compound, system, theory, remark, result
gas-phase reaction Ir(C5Me5)(cod) → Ir(C5Me5) + cod, "cod: 1,5-cyclooctadiene", a collision-limit estimate on PBE0-D3(BJ), not checked against measurements, upper bound on log10(k∞/s⁻¹) at 200 °C -33.5; upper bound on log10(k∞/s⁻¹) at 300 °C -23.9; upper bound on log10(k∞/s⁻¹) at 400 °C -17.2
gas-phase reaction Ti(SiH3)(NMe2)3 → Ti(SiH3)(NMe2)2 + NMe2, -, a collision-limit estimate on r2SCAN-D4//PBE0-D3(BJ), not checked against measurements, upper bound on log10(k∞/s⁻¹) at 200 °C -17.5